Computed values

Nb10Pb7 [P-31m, No. 162] / r²SCAN+SOC / V/N: 21.1 Å³ per atom
V7Pt [I4/mmm, No. 139] / MACE-MPA-0 (machine-learned potential) / softest optical mode frequency at q = 0 (negative if unstable): 123.5 cm⁻¹
TiAu4 [I4/m, No. 87], +2% biaxial strain parallel to (001), zero out-of-plane strain / GGA-PBEsol / calculated electronic band gap: 0.00 eV
YNi2TaO6 [R3], on the lattice of ScNi2TaO6 / PBEsol+U / largest local spin magnetic moment μ_spin: 1.752 μ_B
C18H12CuS12 [P-1, No. 2], +1.5% biaxial strain parallel to (010), zero out-of-plane strain / HSE06+D3(BJ) / mean density of states in a window of roughly ±0.4 eV centred on EF: 0.116 states/eV per atom / E_strain: 1.109 meV atom⁻¹ / direction-averaged in-plane stress σip (positive for tension): 0.883 GPa
Mo2Co5Ru [Amm2] / HSE03 / calculated electronic band gap: 0.00 eV
La2Pt3ZnSb4 [P-4m2, No. 115] / GGA-PBEsol / mean density of states in a window of roughly ±0.2 eV centred on EF: 0.268 states/eV per atom
CoIrAl [F-43m], spins 120° spiral / LDA / magnetic moment: 0.00 μ_B/atom
Hf2Zr2SSe7 [P3m1, No. 156], (0001) in-plane biaxial strain of -1.5% / rev-vdW-DF2 / V/N: 24.1 Å³ per atom
CuClI [P-1, No. 2], uniaxial strain ε = +1.5% along [100] / r²SCAN+D3(BJ) / longest Cl–neighbour distance in the first coordination sphere: 2.307 Å / mean transverse normal strain: -0.296 %
LaYMnRh2 [Pmmn, No. 59] / PBEsol+DMFT / calculated electronic band gap: 0.00 eV
NbW2Mo4 [C2/m, No. 12], under an applied pressure of 16 GPa / LDA / mean density of states in a window of roughly ±0.2 eV centred on EF: 0.490 states/eV per atom
C6N4 [Pm-3m, No. 221] / PET-OMat-S+D3(BJ) (machine-learned potential) / bulk elastic modulus: 373 GPa
Ti2ZrSe5Te [P3m1, No. 156], (0001) in-plane biaxial strain of +3% / r²SCAN+rVV10 / cell parameter a: 3.785 Å / c-axis lattice parameter: 18.36 Å / density: 5.173 g/cc / ⟨dNN⟩: 2.648 Å / minimum distance from Se to its nearest neighbors: 2.558 Å / longest Se–neighbour distance in the first coordination sphere: 2.695 Å
GdMnRuPb2 [I-4m2, No. 119] / r²SCAN (remark: doubtful: it includes the strain energy of another functional's geometry) / ΔEf: -0.03 eV per atom
Mg6TiO8 [Fm-3m], +2% uniaxial strain along [001], other dimensions held / MS1 / calculated minimum direct band gap: 4.381 eV